Al3Ga3S6TeSe2 (space group Cm, no. 8), (001) in-plane biaxial strain of +1%
functional: BLYP+D3(BJ)
remark: doubtful
mean electron mass: 0.39 m_e

Na6CdS4 (space group P63mc, no. 186)
functional: PBEsol
energy of formation: -1.00 eV/atom

AgCuCd4 (space group C2/m, no. 12)
functional: HISS
calculated band gap: 0.00 eV

NiMnSb2O8 (space group Cmmm)
functional: r2SCAN
net moment: 0.42 μB/atom

magnesium orthostannate (space group C2/m, no. 12), uniaxial strain ε = +0.75% along [100]
functional: PBEsol
energy relative to the unstrained cell: 0.269 meV/atom
uniaxial stress, positive in tension: 1.220 GPa

Cr3VAl4 (space group P4/mmm, no. 123)
functional: PBEsol
energy of formation: 0.02 eV/atom

In2S2Te (space group R3m), -2.25% uniaxial strain along [0001], other dimensions held
functional: rev-vdW-DF2
calculated band gap: 0.00 eV

WCo3Si5 (space group I-4m2, no. 119), (001) in-plane biaxial strain of +1.6%
functional: PBEsol
density of states within about 0.2 eV of the Fermi level: 0.282 states/eV per atom
energy relative to the unstrained cell: 6.268 meV/atom
mean in-plane stress, positive in tension: 4.852 GPa

Sn9C7 (space group P3m1, no. 156)
functional: TM
remark: doubtful: it includes the strain energy of another functional's geometry
energy of formation: 0.94 eV/atom

TiCo3B2 (space group P6/mmm, no. 191)
functional: HSE06
remark: doubtful
volume: 9.6 Å³/atom

Ti2InGe (space group P4/mmm)
functional: RPA@PBEsol
remark: doubtful: it includes the strain energy of another functional's geometry
energy of formation: -0.34 eV/atom

Y6N5F (space group C2/m, no. 12), (001) in-plane biaxial strain of -1%
functional: PBEsol
volume: 14.1 Å³/atom

V2WO8 (space group Cmm2, no. 35), (001) in-plane biaxial strain of -1%
functional: r2SCAN
hole mass (harmonic mean over directions): 1.852 m_e
energy relative to the unstrained cell: 3.135 meV/atom
mean in-plane stress, positive in tension: -3.807 GPa

GdPdGe (space group P-62m)
functional: PBEsol
energy of formation: -0.94 eV/atom

C8H9ClN2O3 (space group P-1)
functional: rVV10
remark: doubtful
hole mass (harmonic mean over directions): 4.270 m_e

PdSiS (space group Pca21, no. 29)
functional: PET-OMat-S (machine-learned potential)
bulk modulus: 115 GPa

La6Sn3N2 (space group I4/mmm)
functional: r2SCAN
volume: 29.9 Å³/atom

Nb3Co3Cu4 (space group P3m1, no. 156)
functional: r2SCAN
density of states within about 0.2 eV of the Fermi level: 0.673 states/eV per atom
spin polarisation near the Fermi level: -30.51 %
largest spin moment on one atom: 1.933 μB

NiCuSn2 (space group P21/m, no. 11)
functional: PET-OMat-S (machine-learned potential)
shear modulus (Hill average): 33.03 GPa
Young's modulus (Hill average): 88.21 GPa
Poisson's ratio (Hill average): 0.336
longitudinal speed of sound in a polycrystal: 3.966 km/s
transverse speed of sound in a polycrystal: 1.973 km/s
elastic Debye temperature: 253.4 K

La3RuSn (space group Pm-3m)
functional: r2SCAN
lattice constant a: 5.432 Å
density: 6.596 g/cm³
mean distance to the nearest neighbour: 2.941 Å

CuAg3Zn2Si2S8 (space group P1, no. 1), uniaxial strain ε = -1% along [010]
functional: B1WC
calculated smallest direct gap: 2.438 eV

GeAs2Te4 (space group R-3m)
functional: GW (G0W0@r2SCAN)
remark: doubtful
calculated band gap: 0.24 eV

MoIrNi (space group P21/m, no. 11), (001) in-plane biaxial strain of -1%
functional: r2SCAN
calculated band gap: 0.00 eV

Au5NiBi (space group P4/mmm)
functional: r2SCAN
density: 15.35 g/cm³
mean distance to the nearest neighbour: 2.844 Å
lattice constant a: 3.978 Å
lattice constant c: 8.563 Å
mean distance from the Bi site to its 8 nearest neighbours: 3.028 Å

Ba4BiI5 (space group Immm, no. 71), sheared by +2.25% between the [010] and [001] axes
functional: PBEsol
mean electron mass: 0.39 m_e

LaZrN2 (space group R-3m, no. 166), (0001) in-plane biaxial strain of +1.5%
functional: rev-vdW-DF2
calculated band gap: 0.00 eV

TaW6Nb (space group P4/mmm, no. 123)
functional: PBEsol
density of states within about 0.2 eV of the Fermi level: 0.384 states/eV per atom
shear modulus (Hill average): 127.2 GPa
Young's modulus (Hill average): 333.1 GPa
elastic constant C11: 458.7 GPa
elastic constant C12: 222.0 GPa
elastic constant C13: 189.6 GPa

La2Co2ZnCd (space group P-3m1, no. 164), keeping the La2Pd2ZnCd lattice
functional: r2SCAN
density of states within about 0.4 eV of the Fermi level: 1.171 states/eV per atom
spin polarisation near the Fermi level: -39.28 %
largest spin moment on one atom: 1.708 μB

rutile ruthenium dioxide
functional: rev-vdW-DF2
density of states within about 0.2 eV of the Fermi level: 0.585 states/eV per atom

In4Pd6SnPb (space group C2/m, no. 12), (100) in-plane biaxial strain of -0.5%
functional: PET-OMat-S (machine-learned potential)
energy relative to the unstrained cell: 0.316 meV/atom
mean in-plane stress, positive in tension: -0.534 GPa

YPd2Sb (space group Fm-3m, no. 225)
functional: MACE-MPA-0 (machine-learned potential)
shear modulus (Hill average): 9.54 GPa
Young's modulus (Hill average): 27.71 GPa
elastic constant C11: 96.82 GPa
elastic constant C12: 95.52 GPa
elastic constant C44: 28.76 GPa
Poisson's ratio (Hill average): 0.452

Ga3AlN3P (space group R3m, no. 160)
functional: B3PW91
calculated band gap: 1.32 eV